{"formula": "WMo2S5Te", "sg": "P3m1", "case": "neutral W-on-S antisite (site 1 of 5), 63-atom cell", "xc": "ωB97X", "remark": "doubtful", "calculated widest gap near the Fermi level [eV]": 3.000, "calculated gap between filled and empty levels [eV]": 3.000}